Q: What does DFT (r2SCAN) give for Ta4CuC (P-3m1)?
A: The density is 14.37 g/cm³, the energy above competing phases is 220 meV/atom, the cohesive energy is 7.36 eV/atom and the states at Fermi level is 0.90 per eV per atom.

Q: What does r2SCAN+rVV10 give for Mg3Mo2O8F2 (R-3m)?
A: The density is 3.19 g/cm³ and the cohesive energy is 5.47 eV/atom.

Q: What does DFT (r2SCAN) give for orthorhombic zirconium silicide (Zr$_{6}$Si) (Cmme, no. 67)?
A: The density is 6.26 g/cm³, the energy above competing phases is 71 meV/atom, the cohesive energy is 5.83 eV/atom and the states at Fermi level is 0.60 per eV per atom.

Q: What does DFT (r2SCAN) give for trigonal indium vanadium selenide (In$_{7}$V$_{4}$Se$_{14}$) (P3, no. 143)?
A: The density is 4.93 g/cm³, the energy above competing phases is 91 meV/atom, the cohesive energy is 3.57 eV/atom and the states at Fermi level is 0.24 per eV per atom.

Task: estimate the DFT (r2SCAN) result for trigonal Ge$_{5}$OSe$_{4}$ (P-3, no. 147).
Answer: density 4.89 g/cm³, energy above competing phases 42 meV/atom and cohesive energy 3.66 eV/atom

Q: What does DFT (r2SCAN) give for orthorhombic calcium osmium oxide (CaOs$_{2}$O$_{6}$) (Pmc2$_{1}$, no. 26)?
A: The density is 7.96 g/cm³ and the cohesive energy is 5.56 eV/atom.

Q: What does DFT (r2SCAN) give for HfMnNiZn2Ge4 (P4/nmm)?
A: The density is 7.99 g/cm³, the energy above competing phases is 150 meV/atom, the cohesive energy is 3.80 eV/atom and the states at Fermi level is 0.34 per eV per atom.

Q: What does DFT (r2SCAN) give for orthorhombic calcium hafnium germanide (CaHfGe$_{2}$) (Pmmn, no. 59)?
A: The density is 7.26 g/cm³, the energy above competing phases is 111 meV/atom, the cohesive energy is 4.67 eV/atom and the states at Fermi level is 0.44 per eV per atom.

Task: estimate the DFT (r2SCAN) result for monoclinic gallium silicide (Ga$_{2}$Si) (P2/c, no. 13).
Answer: density 4.69 g/cm³, energy above competing phases 26 meV/atom, cohesive energy 3.42 eV/atom and states at Fermi level 0.13 per eV per atom

Q: What does DFT (r2SCAN) give for GdV (Pm-3m)?
A: The density is 7.29 g/cm³, the energy above competing phases is 190 meV/atom, the cohesive energy is 4.16 eV/atom and the states at Fermi level is 0.94 per eV per atom.

Q: What does r2SCAN+rVV10 give for monoclinic zinc aluminum antimonide (Zn$_{3}$AlSb$_{3}$) (C2, no. 5) (spin polarization neglected)?
A: The density is 5.49 g/cm³ and the cohesive energy is 2.52 eV/atom.

Task: estimate the r2SCAN+rVV10 result for orthorhombic AlC$_{3}$N$_{5}$ (P2$_{1}$2$_{1}$2$_{1}$, no. 19).
Answer: density 2.58 g/cm³, energy above competing phases 81 meV/atom and cohesive energy 5.96 eV/atom